According to PBEsol, a Nb atom occupying a Ti lattice site in NiAs-type TiSe (1/18 substitution) has an energy of substitution of 0.94 eV.

At the PBEsol level, an As atom occupying a Ge lattice site in Ni2YGeP (No. 107) (1/5 substitution) shows an energy of substitution of -0.14 eV.

At the PET-MAD-S 1.6 (machine-learned potential) level, an As atom occupying an Ir lattice site in A15 IrNb3 (1/8 substitution) shows an energy of substitution of 0.11 eV.

At the r²SCAN level, an In atom occupying a Nb lattice site in C15 Cr2Nb (1/8 substitution) shows an energy of substitution of 0.43 eV.